Computed values

formula	symmetry	system	theory	calculated bandgap [eV]
Cd3MgS3Se2Zn	Cm, #8	-	HSE	2.2
Cs6AgAuO2	P-6m2	-	RS-DDH	2.8
ordered Zr0.5Ti0.5Pd	P4/mmm, #123	-	HSE	0.0
Ba2SiGeTe6	P1	-	HSE	1.0
Sc3AsTe3	P21/m	(010) surface, 9.9 Å film	HSE	0.7
Ca2Mg5Y	I4/mmm, #139	(100) slab, 13.3 Å thick	HSE	0.0
PtPd4Cu4	I4/mmm	(001) surface, 5.6 Å film	r²SCAN	0.0
ordered Ba0.75Sr0.25	P-6m2, #187	(11-20) slab, 8.6 Å thick	GGA-PBEsol	0.0
HfScZr2	Pnma, #62	(001) slab, 6.4 Å thick	v2-sregTM	0.0
CuIn5	I4/mcm, #140	(100) slab, 3.5 Å thick	HSE	0.0
IrMgSc2	-	film with its surfaces parallel to the (110) planes, thickness t ≈ 9 Å (ordered-cell indices), Rh substitution at the outermost Ir sites	HSE	0.0
Pt3Se7TaTe	Pm, #6	-	HSE06+D3(BJ)	0.0